Within r2SCAN, HfZr12Zn3 in P4/mmm is found to have an elastic constant (C11) of 137 GPa, an elastic constant (C12) of 77.2 GPa, an elastic constant (C13) of 72.6 GPa, an elastic constant (C33) of 139 GPa, an elastic constant (C44) of 55.0 GPa and an elastic constant (C66) of 64.4 GPa. Within r2SCAN, MnCu5Zn6 in Immm is found to have an elastic constant (C44) of 88.4 GPa, an elastic constant (C55) of 53.5 GPa and an elastic constant (C66) of 89.2 GPa.